| Compound | Case | Functional | Remark | Result |
|---|---|---|---|---|
| amorphous Ga-Zn oxide (Ga:Zn = 1:1) | Ga atom (bonded to 4 O at 1.82 to 1.88 Å) (the higher in coupling of 2 such), defect-free, quenched sample 7 | r2SCAN | such values missed their lab check; a learned potential made the glass | C_Q(⁷¹Ga) 24.5 MHz; η (EFG) 0.31 |
| amorphous Ga-Zn oxide (Ga:Zn = 1:5) | Ga atom (neighbours O at 1.79, 1.86 and 1.90 Å; H at 1.59 Å; nearest metal Zn at 3.00 Å; 1.59 Å from the defect) at an O vacancy holding one H (charge -1; as H on metal; the missing O was bonded to 1 Ga and 3 Zn; nearest metals Ga at 1.7 Å, Zn at 1.8 Å, Zn at 2.3 Å, Zn at 2.6 Å and Zn at 3.1 Å) | HSE06 on r2SCAN geometries | such values missed their lab check; a learned potential made the glass; it may ionize in a larger cell; metals trap two of the electrons, and in HSE06 such forms are almost never as stable as charge +1 | C_Q(⁷¹Ga) -20.6 MHz; η (EFG) 0.62 |
| amorphous Ga-Zn oxide (Ga:Zn = 5:1) | Ga atom (bonded to 4 O; 2.98 Å from the defect) at an O vacancy (charge 0; the missing O was bonded to 3 Ga; nearest metals Ga at 1.3 Å, Ga at 1.4 Å, Ga at 3.0 Å, Ga at 3.2 Å and Ga at 3.5 Å) | HSE06 on r2SCAN geometries | such values missed their lab check; a learned potential made the glass; includes a lasting rearrangement of the glass | C_Q(⁷¹Ga) 16.5 MHz |
| low-density amorphous InGaZnO4 (5.24 g/cm³) | Ga atom (bonded to 4 O; 3.41 Å from the defect) at an O vacancy holding two H (charge 0; as two H on metals; the missing O was bonded to 1 In, 1 Ga and 1 Zn; nearest metals Ga at 1.7 Å, Zn at 2.0 Å, In at 2.6 Å, Zn at 3.0 Å and In at 3.6 Å) | r2SCAN | such values missed their lab check; a learned potential made the glass; includes a lasting rearrangement of the glass | C_Q(⁷¹Ga) 21.2 MHz; η (EFG) 0.63 |
| amorphous In-Ga oxide (In:Ga = 1:5) | Ga atom (bonded to 4 O; 2.25 Å from the defect) at interstitial H (charge +1; as a hydroxyl; nearest metals Ga at 2.3 Å, Ga at 2.5 Å, Ga at 2.5 Å, Ga at 2.7 Å and Ga at 3.2 Å) | r2SCAN | such values missed their lab check; a learned potential made the glass | C_Q(⁷¹Ga) -23.0 MHz; η (EFG) 0.46 |
| In-Ga-Zn oxide (amorphous, 2:3:1 metal atomic ratio) | Ga atom (bonded to 4 O; 3.90 Å from the defect) at interstitial H (charge -1; as a hydroxyl; nearest metals Zn at 2.3 Å, Ga at 2.5 Å, In at 2.7 Å, In at 3.0 Å and Ga at 3.1 Å) | LAK on r2SCAN geometries | such values missed their lab check; a learned potential made the glass; it may ionize in a larger cell; metals trap two of the electrons, and in HSE06 such forms are almost never as stable as charge +1; includes a lasting rearrangement of the glass | C_Q(⁷¹Ga) -13.1 MHz |
| In-Ga-Zn oxide (amorphous, 2:1:1 metal atomic ratio) | Ga atom (bonded to 5 O at 1.82 to 2.31 Å), defect-free, melt-quenched sample 8 | r2SCAN | such values missed their lab check; a learned potential made the glass | C_Q(⁷¹Ga) -21.6 MHz; η (EFG) 0.45 |
| amorphous gallium zinc oxide with an atomic Ga:Zn ratio of 1:2 | Ga atom (bonded to 4 O; 3.21 Å from the defect) at an O vacancy (charge 0; the missing O was bonded to 1 Ga and 2 Zn; nearest metals Ga at 1.5 Å, Zn at 1.5 Å, Zn at 2.1 Å, Ga at 3.2 Å and Zn at 3.4 Å) | r2SCAN | such values missed their lab check; a learned potential made the glass; the sign means little, as η is near 1 | C_Q(⁷¹Ga) 18.9 MHz; η (EFG) 0.96 |
| amorphous indium gallium oxide with an atomic In:Ga ratio of 2:1 | Ga atom (bonded to 4 O; 3.47 Å from the defect) at interstitial H (charge +1; as a hydroxyl; nearest metals In at 2.5 Å, In at 2.6 Å, Ga at 2.6 Å, In at 3.0 Å and In at 3.3 Å) | HSE06 on r2SCAN geometries | such values missed their lab check; a learned potential made the glass | C_Q(⁷¹Ga) 30.2 MHz |
| In-Ga-Zn oxide (amorphous, 1:4:1 metal atomic ratio) | Ga atom (bonded to 4 O; 2.74 Å from the defect) at interstitial H (charge -1; as H on metal; nearest metals Ga at 1.7 Å, Ga at 1.8 Å, Ga at 2.7 Å, Ga at 2.9 Å and Zn at 3.2 Å) | LAK on r2SCAN geometries | such values missed their lab check; a learned potential made the glass; usually not the lowest form at this charge | C_Q(⁷¹Ga) 19.5 MHz |
| In-Ga-Zn oxide (amorphous, 4:2:3 metal atomic ratio) | Ga atom (bonded to 4 O; 3.92 Å from the defect) at an O vacancy with one H 2.8 Å away (charge -1; as H on metal; the missing O was bonded to 3 In; the metals nearest to the vacant site are In at 1.9 Å, In at 2.0 Å, In at 2.5 Å, In at 3.1 Å and In at 3.2 Å) | r2SCAN | such values missed their lab check; a learned potential made the glass; metals trap two of the electrons, and in HSE06 such forms are almost never as stable as charge +1 | C_Q(⁷¹Ga) 17.3 MHz; η (EFG) 0.89 |
| amorphous indium gallium oxide with an atomic In:Ga ratio of 3:1 | Ga atom (bonded to 4 O; 3.90 Å from the defect) at an O vacancy with one H 3.6 Å away (charge -1; as H on metal; the missing O was bonded to 3 In and 1 Ga; the metals nearest to the vacant site are Ga at 1.3 Å, In at 1.7 Å, In at 2.6 Å, In at 2.6 Å and In at 3.7 Å) | r2SCAN | such values missed their lab check; a learned potential made the glass; metals trap two of the electrons, and in HSE06 such forms are almost never as stable as charge +1 | C_Q(⁷¹Ga) -14.4 MHz; η (EFG) 0.70 |
| amorphous gallium zinc oxide with an atomic Ga:Zn ratio of 2:1 | Ga atom (bonded to 5 O; 2.96 Å from the defect) at interstitial H (charge +1; as a hydroxyl; nearest metals Zn at 2.3 Å, Ga at 2.4 Å, Zn at 2.8 Å, Ga at 3.0 Å and Ga at 3.1 Å) | r2SCAN | such values missed their lab check; a learned potential made the glass | C_Q(⁷¹Ga) -11.2 MHz; η (EFG) 0.69 |
| In-Ga-Zn oxide (amorphous, 1:2:1 metal atomic ratio) | Ga atom (bonded to 5 O; 2.96 Å from the defect) at an O vacancy holding two H (charge 0; as two H on metals; the missing O was bonded to 2 In, 1 Ga and 1 Zn; nearest metals Zn at 2.1 Å, In at 2.2 Å, Ga at 2.3 Å, In at 2.4 Å and In at 3.3 Å) | HSE06 on r2SCAN geometries | such values missed their lab check; a learned potential made the glass; the sign means little, as η is near 1 | C_Q(⁷¹Ga) 14.7 MHz |
| In-Ga-Zn oxide (amorphous, 1:3:2 metal atomic ratio) | Ga atom (bonded to 4 O; 3.75 Å from the defect) at an O vacancy holding one H (charge -1; as H on metal; the missing O was bonded to 2 Ga and 1 Zn; nearest metals Ga at 1.6 Å, Zn at 1.7 Å, Ga at 1.9 Å, Ga at 2.9 Å and Zn at 3.4 Å) | r2SCAN | such values missed their lab check; a learned potential made the glass; it may ionize in a larger cell; metals trap two of the electrons, and in HSE06 such forms are almost never as stable as charge +1 | C_Q(⁷¹Ga) 20.7 MHz; η (EFG) 0.07 |
| In-Ga-Zn oxide (amorphous, 3:2:1 metal atomic ratio) | Ga atom (bonded to 5 O at 1.84 to 2.27 Å), defect-free, melt-quenched sample 4 | r2SCAN | such values missed their lab check; a learned potential made the glass | C_Q(⁷¹Ga) 16.3 MHz; η (EFG) 0.29 |
| amorphous indium gallium oxide with an atomic In:Ga ratio of 1:2 | Ga atom (bonded to 4 O at 1.81 to 1.88 Å), defect-free, melt-quenched sample 6 | HSE06 on r2SCAN geometries | such values missed their lab check; a learned potential made the glass | C_Q(⁷¹Ga) 25.8 MHz |
| In-Ga-Zn oxide (amorphous, 3:1:1 metal atomic ratio) | Ga atom (bonded to 6 O; 3.08 Å from the defect) at interstitial H (charge -1; as a hydroxyl; nearest metals Ga at 2.5 Å, In at 2.7 Å, Ga at 2.7 Å, In at 2.9 Å and Ga at 3.1 Å) | HSE06 on r2SCAN geometries | such values missed their lab check; a learned potential made the glass; it may ionize in a larger cell; metals trap two of the electrons, and in HSE06 such forms are almost never as stable as charge +1; includes a lasting rearrangement of the glass | C_Q(⁷¹Ga) 10.2 MHz |
| amorphous Ga2O3 | Ga atom (bonded to 5 O; 3.06 Å from the defect) at an O vacancy holding one H (charge -1; as H on metal; the missing O was bonded to 3 Ga; nearest metals Ga at 1.7 Å, Ga at 1.7 Å, Ga at 2.0 Å, Ga at 3.3 Å and Ga at 3.3 Å) | HSE06 on r2SCAN geometries | such values missed their lab check; a learned potential made the glass; metals trap two of the electrons | C_Q(⁷¹Ga) -15.5 MHz |
| In-Ga-Zn oxide (amorphous, 1:3:6 metal atomic ratio) | Ga atom (bonded to 4 O; 3.81 Å from the defect) at interstitial H (charge -1; as a hydroxyl; nearest metals Ga at 2.5 Å, Zn at 2.7 Å, Ga at 2.8 Å, Zn at 2.9 Å and In at 2.9 Å) | LAK on r2SCAN geometries | such values missed their lab check; a learned potential made the glass; metals trap two of the electrons, and in HSE06 such forms are almost never as stable as charge +1; includes a lasting rearrangement of the glass | C_Q(⁷¹Ga) 12.2 MHz |